PbTi2 (space group Cmcm) by MACE-MPA-0 (machine-learned potential) → cell volume per atom 19.0 Å³/atom
Ta2PtAl3 (space group R-3m) by r²SCAN → cell volume per atom 15.4 Å³/atom
ordered Ga0.25Al0.75P0.75Sb0.25 (space group Cm) by r²SCAN → cell volume per atom 22.5 Å³/atom
InGa2Sb2P (space group Cmc21) by r²SCAN → cell volume per atom 27.5 Å³/atom
ordered Mg0.5Cd0.5Se (space group R3m), [0001] axis strained uniaxially by -3.6% by r²SCAN → cell volume per atom 27.1 Å³/atom
Nb2VZn (space group P4/mmm) by PET-OMat-S (machine-learned potential) → cell volume per atom 16.2 Å³/atom
Al3CoCuNi (space group P3m1), (11-20) biaxial strain, ε = +0.8% by GGA-PBEsol → cell volume per atom 12.1 Å³/atom
C2NbV2 (space group R-3m) by MACE-MPA-0 (machine-learned potential) → cell volume per atom 11.1 Å³/atom
B2Se2ClF (space group Amm2) by LDA → cell volume per atom 21.5 Å³/atom
CoLaSi2 (space group Cmcm) by HSE12s (remark: doubtful) → cell volume per atom 19.0 Å³/atom
IrNiTa (space group P6_3/mmc) by LDA → cell volume per atom 13.6 Å³/atom
GaRhV6 (space group Pm-3) by rSCAN → cell volume per atom 13.3 Å³/atom